PBEsol run on Y2ScZn6Al6 (Fmmm) finished: mass per unit volume = 4.911 g/cc, nearest-neighbor distance averaged over all atoms = 2.561 Å, lattice parameter a = 5.660 Å, b lattice parameter = 10.93 Å, c = 16.98 Å, mean distance d_avg of the 16 nearest atoms from the Sc site = 3.215 Å